Computed values

Ag3P11 (Cm, no. 8), -2% equibiaxial strain in (100) by r2SCAN meta-GGA → ε⊥ (normal to the (100) plane) 1.100 %